PBEsol predicts that MgLa3Ce3Sn (P-4m2) (+1% biaxial strain in the (110) plane) has a strain normal to the (110) plane of -0.560 %.
r2SCAN+D3(BJ) gives C16H4Cl4N4 (P-1, triclinic) (under 1.5 GPa pressure) a mean electron effective mass of 1.78 electron masses.
PBEsol predicts that Mn3Co2Pt3Ni4 (P2/m, monoclinic) (applied [100]–[010] shear of +1.12%) has a mean distance to the nearest neighbour of 2.542 Å, a shortest distance from Pt to its first shell of neighbours of 2.548 Å and a longest distance from Pt to its first shell of neighbours of 2.663 Å.
r2SCAN gives CoNiCuAl2 (P3m1) (at 12 GPa) a density of states within about 0.2 eV of the Fermi level of 0.503 states/eV per atom.
WC gives LaZn3Al (I4mm, tetragonal) (uniaxial strain ∥ [110]: -1.6%) a volume of 18.9 Å³ per atom.
PBEsol gives KLaHf2O6 (P4/mmm, tetragonal) a lowest optical phonon at the zone centre (negative if imaginary) of -58.56 cm⁻¹.
r2SCAN gives Au2AgCu2In (P-6m2, hexagonal) a density of 12.74 g/cm³, a mean distance to the nearest neighbour of 2.646 Å, a lattice constant a of 4.493 Å, a lattice constant c of 5.544 Å and a mean distance from the Au site to its 14 nearest neighbours of 2.917 Å.
BEEF-vdW gives Cs2MnF2I4 (I4/mmm, tetragonal) a net magnetic moment of 0.34 μB per atom.